Calculated properties

Crystal; System; Method; Remark; Result
HF2⁻-mediated Si-Si bond rupture of Si(NH2)3-SiH3 in aqueous solution, a cluster model of SRN (silicon-rich nitride); 3 additional explicit water molecules, 1 M etchant, associative mechanism; LC-ωPBE-D3(BJ)/SMD//B3LYP-D4; "this method missed its lab check; probably overstates the barrier, as another protonated group would leave first; a lower path may exist"; "ΔG‡(25 °C, largest rise from reactants or any earlier minimum) 71.8 kJ mol⁻¹; log₁₀(k_TST/s⁻¹) per bond (25 °C, [etchant] = 1 M) 0.2"
the aqueous cleavage of the Si-Si bond of Si(OH)3-Si(GeH3)3 (a cluster model of SiGe) by HF; 3 further explicit waters, etchant at 1 mol/L, associative path; PBE0-D3(BJ)/SMD//B3LYP-D4; this method missed its lab check; "ΔG‡(25 °C, largest rise from reactants or any earlier minimum) 57.9 kJ mol⁻¹; log₁₀(k_TST/s⁻¹) per bond (25 °C, [etchant] = 1 M) 2.6"
HF2⁻-mediated Ge–Si bond scission in the SiGe model cluster Ge(SiH3)(OH)2-SiH3 in water; 6 additional explicit water molecules, 1 M etchant, associative mechanism; ωB97M-V/C-PCM//B3LYP-D4; "this method missed its lab check; ωB97M-V's barriers for Ge and SiGe are far above those from measured etch rates"; "ΔG‡(25 °C, largest rise from reactants or any earlier minimum) 135.8 kJ mol⁻¹; log₁₀(k_TST/s⁻¹) per bond (25 °C, [etchant] = 1 M) -11.0"
splitting of Si(OH)3–CH3 (a cluster mimicking low-k organosilica) at the Si–C bond by HF under aqueous conditions; 2 additional explicit water molecules, 1 M etchant, associative mechanism; PBE0-D3(BJ)/SMD//B3LYP-D4; this method missed its lab check; "ΔG‡(25 °C, largest rise from reactants or any earlier minimum) 165.8 kJ mol⁻¹; log₁₀(k_TST/s⁻¹) per bond (25 °C, [etchant] = 1 M) -16.3"
aqueous cleavage of the Si-O bond of Si(OH)3-OSO2OH (a cluster model of SiO2 in sulfuric acid) by H2PO4⁻; 3 additional explicit water molecules, 1 M etchant, associative mechanism; ωB97M-V/SMD//B3LYP-D4; this method missed its lab check; "ΔG‡(25 °C, largest rise from reactants or any earlier minimum) 27.2 kJ mol⁻¹; log₁₀(k_TST/s⁻¹) per bond (25 °C, [etchant] = 1 M) 8.0"
NH2O⁻-mediated Si–N bond breaking in the SiF3-N(SiH3)2 cluster model of silicon nitride in water; 3 additional explicit water molecules, 1 M etchant, associative mechanism; PBE0-D3(BJ)/SMD//B3LYP-D4; "this method missed its lab check; ωB97M-V's Si-N barriers are far below those from measured etch rates"; "ΔG‡(25 °C, largest rise from reactants or any earlier minimum) 50.4 kJ mol⁻¹; log₁₀(k_TST/s⁻¹) per bond (25 °C, [etchant] = 1 M) 4.0"
Si(SiH3)3-Cl + OH⁻ (Si-Cl cleavage in water, cluster model of halogen-etched Si); 1 further explicit water, etchant at 1 mol/L, direct path with no adduct; r²SCAN-D4/SMD//B3LYP-D4; "this method missed its lab check; rough, as its top isn't a saddle; with so few waters the barrier may be far off"; "ΔG‡(25 °C, largest rise from reactants or any earlier minimum) 28.7 kJ mol⁻¹; log₁₀(k_TST/s⁻¹) per bond (25 °C, [etchant] = 1 M) 7.8"
Ge–Si bond cleavage in Ge(SiH3)(OH)F-SiH3 (a cluster model of SiGe) by HF in aqueous solution; 3 additional explicit water molecules, 1 M etchant, associative mechanism; LC-ωPBE-D3(BJ)/SMD//B3LYP-D4; "this method missed its lab check; ωB97M-V's barriers for Ge and SiGe are far above those from measured etch rates"; "ΔG‡(25 °C, largest rise from reactants or any earlier minimum) 171.7 kJ mol⁻¹; log₁₀(k_TST/s⁻¹) per bond (25 °C, [etchant] = 1 M) -17.3"
oxidation by aqueous H2SO5 of the Si-Si bond at a (100)-like Si(OH)F-Si edge site of the H-terminated Si10 cage model of silicon; 3 extra waters included explicitly, relative to the preassociated etchant at 1 M, multistep oxidation path; PBE0-D3(BJ)/SMD//B3LYP-D4; "this method missed its lab check; a lower path may exist"; "ΔG‡(25 °C, largest rise from reactants or any earlier minimum) 65.6 kJ mol⁻¹; log10 k (Eyring, per bond, k in s⁻¹, 25 °C, 1 M preassociated etchant) 1.3"
aqueous scission of the silicon–nitrogen bond in Si(CH3)(OH)2-NHSiH3 (a molecular model for SiCN) by H3PO4 in the presence of H3O⁺; associative mechanism, 3 additional explicit waters, preformed etchant complex at 1 mol/L; ωB97M-V/C-PCM//B3LYP-D4; "this method missed its lab check; ωB97M-V's Si-N barriers are far below those from measured etch rates"; "ΔG‡(25 °C, largest rise from reactants or any earlier minimum) 48.3 kJ mol⁻¹; log10 k (Eyring, per bond, k in s⁻¹, 25 °C, 1 M preassociated etchant) 4.3"
neutral Si–N hydrolysis of Si(OH)3-NHSi(OH)3 (Si3N4 cluster model) in water; 3 further explicit waters, in pure water, a second alternative to the lowest path found, associative path; r²SCAN-D4/SMD//B3LYP-D4; "this method missed its lab check; ωB97M-V's Si-N barriers are far below those from measured etch rates"; ΔG‡(25 °C, largest rise from reactants or any earlier minimum) 55.9 kJ mol⁻¹
the aqueous cleavage of the Sn-O bond of Sn(OH)3-OSn(OH)3 (a cluster model of SnO2) by HF; 1 further explicit water, etchant at 1 mol/L, an alternative to the lowest path found, a path on which the metal first binds the new group; LC-ωPBE-D3(BJ)/SMD//B3LYP-D4; "this method missed its lab check; the metal has fewer neighbors than in many solids, so may react far more easily than its film; the metal may hold too few waters; ωB97M-V's barriers on metals are below measured ones; forms with a further bridge, which can be much lower, were left out"; ΔG‡(25 °C, largest rise from reactants or any earlier minimum) 54.4 kJ mol⁻¹